At the r²SCANh level, the (100) surface plane of KAgSb2S4 (C2, monoclinic) (17.1 Å thick layer) shows an ionization potential of 5.47 eV.
According to PET-OMAD-S (machine-learned potential), MgYRu (Cmcm) (remark: doubtful: it relaxed to a cell whose proportions differ from the given one's by over 8%; without LO-TO splitting) has a highest zone-center phonon of 388 cm-1.
According to PBE, the (10-10) surface plane of ordered Mg0.5Zn0.5O (R-3m, rhombohedral) (5.2 Å thick layer) has an electron affinity of 3.48 eV.
Measurements on CuGaSe2 (I-42d) find an electron affinity of 4 eV. According to HSEsol, the (110) surface of chalcopyrite CuGaSe2 (I-42d) (12.0 Å film) has an electron affinity of 4.19 eV.
According to r²SCAN+SOC, Ta_Nb (next to 2 C and 4 N) in Nb2WCN2 (Amm2, orthorhombic) (1 out of 10) has a density of states within about 0.4 eV of the Fermi level of 0.146 states/eV per atom.
At the PBE+D3 level, Te substituting for P (site 4 of 6) in Al4P3As (R3m) (5.56% Te) (remark: doubtful: the moment doesn't fit the electron count, so bands are partly filled on this k-mesh) shows a net spin moment of the cell of 0.555 μB and a largest spin moment on one atom of 0.103 μB.
According to PBE0, Sc4AlGaN6 (Cm, monoclinic) has a calculated band gap of 2.73 eV.
At the PBEsol level, Y2AlSnSi2 (P-1, triclinic) shows a volume of 20.5 Å³/atom.